{"compound": "MnGaGe", "space_group": "P4/nmm", "system": "-1.6% uniaxial strain along [100]", "method": "DFT (PBEsol)", "frequency of the lowest Γ-point optical mode (negative values denote imaginary frequencies) [cm-1]": 93.53}
{"compound": "PbCr2O6", "space_group": "P-31m", "method": "DFT (PBEsol)", "calculated E_g [eV]": 0.0}
{"compound": "Ca2SSe", "space_group": "R-3m", "system": "(0001) in-plane biaxial strain of +1.5%", "method": "DFT (PBEsol)", "static ε_r": 12}
{"compound": "NaLiAu2F8", "space_group": "C2/m", "method": "DFT (PBEsol)", "remark": "doubtful", "directionally averaged hole effective mass (harmonic mean) [m_e]": 3.434}
{"compound": "YGaH6", "space_group": "R-3m", "method": "HISS", "frequency of the lowest Γ-point optical mode (negative values denote imaginary frequencies) [cm-1]": -625.5}
{"compound": "RbLiZrF6", "space_group": "P312", "method": "DFT (PBEsol)", "static ε_r": 6}
{"compound": "MgHg4S3Te2", "space_group": "R3m", "method": "MACE-MPA-0 (machine-learned potential)", "remark": "without LO-TO splitting", "maximum zone-center phonon frequency (no LO-TO splitting) [cm-1]": 257}
{"compound": "Ti5InAl4", "space_group": "P4/mmm", "method": "DFT (PBEsol)", "bulk resistivity at room temperature [micro-ohm cm]": 22}
{"compound": "AgCu2PTe4", "space_group": "I-42m", "method": "DFT (PBEsol)", "average volume per atom [Å³ per atom]": 26}
{"compound": "CsKGeCl6", "space_group": "F-43m", "method": "r2SCAN+D3(BJ)-ATM", "average high-frequency dielectric constant": 2.853, "mean long-wavelength refractive index": 1.689, "double refraction (n_e − n_o)": 0.000}
{"compound": "FeAsTe", "space_group": "P2_1/c", "method": "DFT (PBEsol)", "heat of formation [eV atom⁻¹]": -0.3}
{"compound": "CsVF3", "space_group": "Pm-3m", "method": "DFT (PBEsol)", "G_Hill [GPa]": 39.88, "modulus of elasticity (Hill average) [GPa]": 102.0, "largest local magnetic moment (spin contribution) [μB]": 2.526, "Poisson's ratio (Hill)": 0.279, "polycrystalline longitudinal sound velocity [km s⁻¹]": 4.965, "shear sound speed (polycrystalline) [km s⁻¹]": 2.749}